Computed values

DFT-r2SCAN run on H_O (one H on an O site) in amorphous In-Sn-Zn oxide with In:Sn:Zn = 3:1:2, charge +1, with H bonded to Zn at 1.89 Å, In at 1.96 Å, In at 2.07 Å, and 2.57 Å from the nearest O (remark: a learned potential made the glass; this method's wavenumbers just missed their lab check) finished: highest harmonic wavenumber of H = 1309 cm-1, Bader charge of H = -0.48 e
DFT-r2SCAN run on H_O (one H on an O site) in amorphous In-Sn-Zn oxide with In:Sn:Zn = 1:1:1, charge +1, with H bonded to Sn at 1.88 Å, Sn at 2.34 Å, In at 2.36 Å, and 2.60 Å from the nearest O (remark: a learned potential made the glass; this method's wavenumbers just missed their lab check) finished: highest harmonic wavenumber of H = 1340 cm-1, Bader charge of H = -0.49 e
DFT-r2SCAN run on interstitial H in amorphous Sn-Zn oxide (Sn:Zn = 1:1), charge -1, with H bonded to Zn at 1.60 Å, Zn at 1.69 Å, and 2.59 Å from the nearest O (remark: a learned potential made the glass; this method's wavenumbers just missed their lab check) finished: highest harmonic wavenumber of H = 1752 cm-1, Bader charge of H = -0.41 e